DFT results

## ZnMg5Se6 [R3]
LDA results
conduction-band effective mass: 0.17 mₑ

## B3P2N, atomically thin sheet
GGA-PBEsol results
electron affinity χ: 3.60 eV